Calculated properties

Within DFT (r2SCAN), La_Hf in a stack of (010)-oriented m-HfO2 between (001)-oriented TiN electrodes with an O excess of 3.7 nm⁻² (in m-HfO2, 10.8 Å from the outermost atomic plane of the electrode at interface 2, coordinated by 7 O, 9.4×10¹³ cm⁻²) (remark: one site in one model) is found to have a defect charge state q at the Fermi level of the electrode of -1 e, a Bader electron transfer from the defect to the electrode of -0.41, a net atomic charge of La from Bader analysis of 2.14 e and a La–O bond length, the shortest bond of the La atom of 2.24 Å. Within DFT (r2SCAN), Cl replacing O in the TiN(001)/m-ZrO2(010)/TiN(001) stack with 5.5 additional O per square nanometre (in m-ZrO2, 10.4 Å from the outermost atomic plane of the electrode at interface 1, coordinated by 3 Zr, 9.2×10¹³ cm⁻²) (remark: one site in one model) is found to have a defect charge state q at the Fermi level of the electrode of 1 e, a Bader electron transfer from the defect to the electrode of 0.38, a net atomic charge of Cl from Bader analysis of -0.69 e and a Cl–Zr bond length, the shortest bond of the Cl atom of 2.42 Å.